First-principles data

| Compound | Symmetry | Case | Functional | Remark | Result |
|---|---|---|---|---|---|
| N₃Sc₂Zr₂(001) | C2/m, No. 12 | 5.4 Å slab | SOGGA | - | DOS within ~0.2 eV of E_F 0.871 states/eV per atom |
| CSiTi₃ | - | film, in (001) orientation,, about 12 Å thick, orientation given in the ordered crystal's axes, with niobium in place of the outermost titanium | PBEsol | - | DOS within ~0.2 eV of E_F 0.682 states/eV per atom |
| C₂NTi₃ | Immm, No. 71 | - | HSE06 | - | DOS within ~0.2 eV of E_F 0.199 states/eV per atom |
| In₃Rh₂Sc₃ | P6̄2m, No. 189 | - | HISS | doubtful: the k-mesh, or the interpolation on it, may be too coarse | DOS within ~0.2 eV of E_F 0.665 states/eV per atom |
| CePdAl3 | I4mm | (100) surface, 8.5 Å film | HSE06 | - | DOS within ~0.2 eV of E_F 0.806 states/eV per atom |
| AlCuMg₂ | - | film, in (0001) orientation,, about 13 Å thick, orientation given in the ordered crystal's axes, with zinc in place of the outermost magnesium | HISS | - | DOS within ~0.2 eV of E_F 0.245 states/eV per atom |
| HfN₂Sc(110) | P4/mmm, No. 123 | 11.2 Å slab | HSE06 | - | DOS within ~0.2 eV of E_F 0.227 states/eV per atom |
| CaY2Cu6 | P6/mmm | (10-10) surface, 6.3 Å film | r2SCAN | doubtful | DOS within ~0.2 eV of E_F 0.735 states/eV per atom |
| SrCa2MgAu4 | R-3m | - | PBEsol | - | DOS within ~0.2 eV of E_F 0.598 states/eV per atom; polycrystalline shear modulus in the Voigt-Reuss-Hill approximation 10.72 GPa; Young's modulus (Voigt–Reuss–Hill average) 29.65 GPa; elastic constant C11 77.09 GPa; elastic constant C12 50.33 GPa; elastic constant C13 31.92 GPa |
| ordered RhAs₀.₅Sb₀.₅(001) | P2₁/c, No. 14 | 11.5 Å slab | r2SCAN | - | DOS within ~0.2 eV of E_F 0.636 states/eV per atom |
| AuPd₅(100) | C2/m, No. 12 | 11.3 Å slab | HSE06 | - | DOS within ~0.2 eV of E_F 1.211 states/eV per atom |
| NaCl-type uranium monoantimonide(001) | - | 15.2 Å slab | PBEsol | doubtful | DOS within ~0.2 eV of E_F 3.479 states/eV per atom; spin polarization near E_F 86.94 % |
| Ta8Cr | I4/mmm | - | PBEsol | - | DOS within ~0.2 eV of E_F 1.260 states/eV per atom; polycrystalline shear modulus in the Voigt-Reuss-Hill approximation 68.77 GPa; Young's modulus (Voigt–Reuss–Hill average) 186.1 GPa; elastic constant C11 306.2 GPa; elastic constant C12 162.0 GPa; elastic constant C13 163.2 GPa |
| Zr4Ag | I4/mmm | - | rev-vdW-DF2 | - | DOS within ~0.2 eV of E_F 0.841 states/eV per atom |
| ScS | P63/mmc | (10-10) surface, 9.2 Å film | SCAN+rVV10 | - | DOS within ~0.2 eV of E_F 0.612 states/eV per atom |
| InSnSb | P3m1 | (11-20) surface, 8.6 Å film | rMS-RPBEl | doubtful | DOS within ~0.2 eV of E_F 0.329 states/eV per atom |
| Co₂Sc₂Si(100) | C2/c, No. 15 | 12.7 Å slab | PBEsol | - | DOS within ~0.2 eV of E_F 0.919 states/eV per atom |
| Co4Pt | I4/m | (110) surface, 8.0 Å film | PBEsol | - | DOS within ~0.2 eV of E_F 1.237 states/eV per atom; spin polarization near E_F -68.37 %; max. atomic spin moment m_s 2.004 Bohr magnetons |
| Co₅FeNi₁₂(010) | Cmmm, No. 65 | 10.5 Å slab | PBEsol | - | DOS within ~0.2 eV of E_F 1.072 states/eV per atom; spin polarization near E_F -73.52 %; max. atomic spin moment m_s 2.655 Bohr magnetons |
| Cr2Mn | P-3m1 | (0001) surface, 12.2 Å film | r²SCAN+rVV10 | doubtful | DOS within ~0.2 eV of E_F 1.150 states/eV per atom |
| CoPTi(010) | Pnma, No. 62 | 3.5 Å slab | r2SCAN | - | DOS within ~0.2 eV of E_F 0.999 states/eV per atom |
| B₃W₂(100) | Imm2, No. 44 | 12.1 Å slab | HISS | - | DOS within ~0.2 eV of E_F 0.195 states/eV per atom |
| BaIrPdIn2 | P4/nmm | (100) surface, 9.3 Å film | LDA | - | DOS within ~0.2 eV of E_F 0.568 states/eV per atom |
| MnTe₂ (manganese ditelluride) | P3̄m1, No. 164 | 2D sheet, 3 ML | rVV10 | - | DOS within ~0.2 eV of E_F 0.613 states/eV per atom; spin polarization near E_F 9.04 %; max. atomic spin moment m_s 3.197 Bohr magnetons; magnetocrystalline anisotropy energy per unit film area (positive for an easy axis) 6.826 mJ/m²; element-resolved orbital moment for the most magnetic element 0.074 Bohr magnetons |